DFT results

Task: estimate the r2SCAN result for lanthanum diphosphide (1 1 0) (Cc) (top layer half a layer of P, then 2 P, from the bulk band edges).
Answer: electron affinity 4.11 eV

Task: estimate the HSE06 result for the (110) surface of perovskite YGaO3 (Pnma) (ending in O over half a plane of O and Y, from the bulk band edges).
Answer: electron affinity 2.24 eV